crystal & symmetry & theory & remark & result \\
\hline
antiperovskite BiCa$_3$N & - & r2SCAN with HSE06 band edges & - & p-type limit of E$_F$ − E$_V$ -0.41 eV; n-type Fermi-level limit below the conduction band edge -0.92 eV \\
cubic scandium sesquioxide & Ia$\bar{3}$, no. 206 & r2SCAN with HSE06 band edges & only lower bounds & p-type limit of E$_F$ − E$_V$ 0.75 eV; n-type Fermi-level limit below the conduction band edge -0.29 eV \\
cotunnite-type CaH2 & Pnma & r2SCAN with HSE06 band edges & - & p-type limit of E$_F$ − E$_V$ 2.02 eV; n-type Fermi-level limit below the conduction band edge -0.17 eV \\
monoclinic Cu$_2$In$_2$S$_5$Zn & Cm, no. 8 & r2SCAN with HSE06 band edges & - & p-type limit of E$_F$ − E$_V$ 0.10 eV; n-type Fermi-level limit below the conduction band edge 0.18 eV \\
InSbS & C2/m & r2SCAN+rVV10 with HSE06 band edges & - & p-type limit of E$_F$ − E$_V$ 0.02 eV; n-type Fermi-level limit below the conduction band edge 0.15 eV \\
orthorhombic InScTe$_3$ & Cmc2$_1$, no. 36 & r2SCAN+rVV10 with HSE06 band edges & - & p-type limit of E$_F$ − E$_V$ -0.22 eV; n-type Fermi-level limit below the conduction band edge 0.02 eV \\
RbTmO2 & R-3m & r2SCAN with HSE06 band edges & only lower bounds & p-type limit of E$_F$ − E$_V$ 0.36 eV; n-type Fermi-level limit below the conduction band edge 1.46 eV \\
orthorhombic Mg$_2$GeO$_4$ (magnesium orthogermanate) & Imma, no. 74 & r2SCAN with HSE06 band edges & - & p-type limit of E$_F$ − E$_V$ 2.09 eV; n-type Fermi-level limit below the conduction band edge 0.45 eV \\
magnesium metagermanate ilmenite & - & r2SCAN with HSE06 band edges & - & p-type limit of E$_F$ − E$_V$ 2.01 eV; n-type Fermi-level limit below the conduction band edge 1.15 eV \\
Mg3(BO3)F3 & P63/m & r2SCAN with HSE06 band edges & only lower bounds & p-type limit of E$_F$ − E$_V$ 1.52 eV \\
monoclinic Cu$_3$OPSe$_3$ & Cm, no. 8 & r2SCAN with HSE06 band edges & - & p-type limit of E$_F$ − E$_V$ -0.75 eV; n-type Fermi-level limit below the conduction band edge 1.18 eV \\
HgBeS2 & I-42d & r2SCAN with HSE06 band edges & - & p-type limit of E$_F$ − E$_V$ 0.08 eV; n-type Fermi-level limit below the conduction band edge 0.49 eV \\
rhombohedral Ca3SiO5 & R3m & r2SCAN with HSE06 band edges & only lower bounds; The perfect crystal gains by a distortion that a defect or a carrier set off in another calculation, so it is probably unstable at 0 K, and these numbers are for the undistorted form & p-type limit of E$_F$ − E$_V$ 0.73 eV; n-type Fermi-level limit below the conduction band edge 0.33 eV \\
KAgO & I4/mmm & r2SCAN with HSE06 band edges & only lower bounds & p-type limit of E$_F$ − E$_V$ 0.19 eV; n-type Fermi-level limit below the conduction band edge 0.01 eV \\
Cu2ZnSnS4 & Pmn21 & r2SCAN with HSE06 band edges & - & p-type limit of E$_F$ − E$_V$ 0.16 eV; n-type Fermi-level limit below the conduction band edge 0.44 eV \\
cubic CdTe$_4$Zn$_3$ & P$\bar{4}$3m, no. 215 & r2SCAN+rVV10 with HSE06 band edges & - & p-type limit of E$_F$ − E$_V$ -0.52 eV; n-type Fermi-level limit below the conduction band edge 0.24 eV \\
hexagonal MoS$_4$W & P$\bar{6}$m2, no. 187 & r2SCAN+rVV10 with HSE06 band edges & only lower bounds & p-type limit of E$_F$ − E$_V$ -1.69 eV; n-type Fermi-level limit below the conduction band edge -1.20 eV \\
PNF2 & Cmc21 & r2SCAN+rVV10 with HSE06 band edges & only lower bounds & p-type limit of E$_F$ − E$_V$ 0.97 eV; n-type Fermi-level limit below the conduction band edge 1.94 eV \\
Sc2WO6 & P42/mnm & r2SCAN with HSE06 band edges & only lower bounds & p-type limit of E$_F$ − E$_V$ 1.75 eV; n-type Fermi-level limit below the conduction band edge 0.44 eV \\
orthorhombic AsO$_5$Sb & P2$_1$2$_1$2$_1$, no. 19 & r2SCAN with HSE06 band edges & only lower bounds & p-type limit of E$_F$ − E$_V$ 1.38 eV; n-type Fermi-level limit below the conduction band edge -1.19 eV \\
sulvanite copper niobium sulfide & - & r2SCAN with HSE06 band edges & - & p-type limit of E$_F$ − E$_V$ -0.11 eV; n-type Fermi-level limit below the conduction band edge 0.65 eV \\
tetragonal BaTe$_2$ (barium ditelluride) & I4/mcm, no. 140 & r2SCAN+rVV10 with HSE06 band edges & - & p-type limit of E$_F$ − E$_V$ -1.15 eV; n-type Fermi-level limit below the conduction band edge 0.28 eV \\
monoclinic BaTi$_5$O$_{11}$ (barium pentatitanate) & P2$_1$/c, no. 14 & r2SCAN with HSE06 band edges & only lower bounds & p-type limit of E$_F$ − E$_V$ 2.11 eV; n-type Fermi-level limit below the conduction band edge -0.02 eV \\
sillimanite (Al$_2$O$_5$Si) & Pnma, no. 62 & r2SCAN with HSE06 band edges & only lower bounds & p-type limit of E$_F$ − E$_V$ 1.83 eV; n-type Fermi-level limit below the conduction band edge 1.60 eV \\